Calculated properties

Neutral antisite nickel on the cobalt sublattice (site 2 of 2) in Co4NiSi10 (cobalt nickel silicide) in #2 (30-atom simulation cell) was studied in PBE, where its density of states within about 0.4 eV of the Fermi level equals 0.257 states/eV per atom.
Within RPBE, the (100) surface of WMoSi4 in C2/m (3.9 Å film) is found to have a work function of 4.3 eV.
Within SevenNet-0 (machine-learned potential), a neutral monovacancy in rhombohedral elemental antimony (32-atom supercell, elemental reference states) is found to have a formation energy of 0.9 eV. Experimentally, Sb (rhombohedral, R-3m) has a vacancy formation energy of 1.4 eV.
Within PET-MAD-S 1.6 (machine-learned potential), the (110) surface of LuScP2 in P4/mmm (8.2 Å film) is found to have a surface energy of 0.9 J/m².
Within HSE06@PBE, a sheet of 1T-HfSe2 in P-3m1 (1 layer) is found to have an ionization energy of 6.0 eV.
In6As2SbP3 in #8 was studied in revPBE (remark: doubtful: it includes the strain energy of another functional's geometry), where its energy of mixing from In3AsSb2 and In3AsP2 in the Cmc21 structure equals 27.67 meV/atom.
Ba3Pb7Ge2 (barium lead germanide) in #12 was studied in PET-OMAD-S (machine-learned potential), where its elastic Debye temperature equals 129.0 K.
Within MS2, ordered Ge0.125Si0.875 in #146 is found to have a density of states within about 0.4 eV of the Fermi level of 0.069 states/eV per atom.
Within r2SCAN, a neutral Zr vacancy in ZrTi2C3 in P-3m1 (24-atom cell) is found to have a mean outward shift of the defect site's first shell of neighbours of 0.075 Å and a largest shift of a host atom of 0.082 Å.
A neutral Cd vacancy (site 1 of 3) in Cd3ZnS4 in P3m1 (32-atom cell) was studied in PBEsol, where its mean outward shift of the defect site's first shell of neighbours equals -0.128 Å and its largest shift of a host atom equals 0.154 Å.
titanium orthosilicate in #65 was studied in LAK, where its hole mass (harmonic mean over directions) equals 1.767 m_e.
A (001) film of InI (about 12 Å thick, with Tl for the outermost In) was studied in r2SCAN, where its ionization energy equals 5.1 eV.
A (110)-oriented surface of ordered SnS1.5Se0.5 in #44 (10.5 Å thick film) was studied in HSE06@PBE, where its computed band gap equals 1.5 eV.
A (010)-oriented surface of ditantalum pentoxide in #59 (6.6 Å thick film) was studied in PBE, where its surface energy equals 0.6 J/m².
Within PBE, a lead substitutional on arsenic (site 1 of 2) in Cu6As2P3Br3 in #146 (sublattice concentration 1/4) is found to have a computed widest gap near the Fermi level of 0.511 eV and a computed gap between filled and empty levels of 0.000 eV.
The (10-10) surface of ZrTa2C3 in P-3m1 (11.0 Å film) was studied in SCAN (remark: doubtful: it includes the strain energy of another functional's geometry), where its surface energy equals 3.7 J/m².
A bismuth substitutional on tin (next to 4 Sn) in ordered Sn0.5Ge0.25Si0.25 in #156 (25% Bi substitution) was studied in PBE, where its density of states within about 0.4 eV of the Fermi level equals 0.363 states/eV per atom.
the Ca-Au-Mg compound Ca6AuMg in #12 was studied in PBE, where its formation energy equals -0.2 eV per atom.
A (110)-oriented surface of Sr-Ag compound SrAg2 in #74 (10.3 Å thick film) was studied in PBE, where its surface energy equals 0.7 J/m².
YZrCo6B4 (yttrium zirconium cobalt boride) in #191 was studied in WC (remark: doubtful: it includes the strain energy of another functional's geometry), where its formation energy equals -0.6 eV per atom.
Within r2SCAN, a (100)-oriented surface of barium selenite in #11 (8.9 Å thick film) (remark: doubtful: it includes the strain energy of another functional's geometry) is found to have a surface energy of 0.6 J/m².
A (110)-oriented surface of cubic titanium(II) hydride (7.8 Å thick film) was studied in PBE, where its surface energy equals 1.6 J/m².
Within LDA, the (010) surface of NaLiSb2Se4 in Cm (11.5 Å film) is found to have an electron affinity of 4.5 eV.
A (001)-oriented surface of wulfenite (lead molybdenum oxide) (9.0 Å thick film) was studied in PBE (remark: doubtful: it includes the strain energy of another functional's geometry), where its surface energy equals 0.3 J/m².
Within PBEsol, a tungsten substitutional on antimony in famatinite (Cu3SbS4) (sublattice concentration 1/4) is found to have a lattice constant a of 5.327 Å, a lattice constant c of 10.55 Å, a mean distance from the doped site to its 4 nearest neighbours of 2.247 Å and a change in volume per atom of -1.539 %.
Mg6S4TeSe in #143 was studied in PBEsol (remark: doubtful), where its hole mass (harmonic mean over directions) equals 0.702 m_e.
A (001)-oriented surface of GaNbSi2 (gallium niobium silicide) in #4 (5.0 Å thick film) was studied in MACE-MPA-0 (machine-learned potential), where its surface energy equals 0.8 J/m².
The (110) surface of alpha-SnS in Pnma (7.6 Å film) was studied in HSEsol, where its ionization energy equals 5.6 eV. Experimentally, SnS (Pnma) has an ionisation energy of 4.71 eV (single crystal, 300 K, XPS).
Within PBE, a bismuth substitutional on strontium in KSrCO3F in #38 (1-in-4 doping, with +2% equibiaxial strain parallel to (11-20)) is found to have a lattice constant a of 4.862 Å, a lattice constant b of 5.202 Å, a lattice constant c of 9.411 Å, a mean distance from the doped site to its 8 nearest neighbours of 2.645 Å and a change in volume per atom of -0.804 %.
The neutral mercury vacancy in ordered Mg0.5Hg0.5S in #160 (28-atom supercell, elemental reference states) was studied in PET-OMat-S (machine-learned potential), where its formation energy equals 2.7 eV.
Within PBE, neutral antisite lithium on the magnesium sublattice in Li-Mg compound Li3Mg2 in #2 (35-atom simulation cell) is found to have a mean outward shift of the defect site's first shell of neighbours of -0.015 Å and a largest shift of a host atom of 0.085 Å.
A (11-20)-oriented surface of CuPt-type In0.5Ga0.5P (6.1 Å thick film) was studied in PBE, where its ionization energy equals 5.3 eV.